Simulation summary

Task: estimate the r²SCAN result for AsPdRu (space group F-43m).
Answer: volume 16 Å³/atom

Q: What does GGA-PBEsol give for Fe5Ge7 (space group I4mm)?
A: The volume is 14 Å³/atom.

Q: What does rVV10 give for MnSe4Sn (space group P2/m) (parallel (FM) spin order)?
A: The volume is 25 Å³/atom.

Q: What does r²SCAN give for HfNi3P4PdTi2 (space group Pm) ((001)-plane biaxial strain: +1%)?
A: The volume is 14 Å³/atom.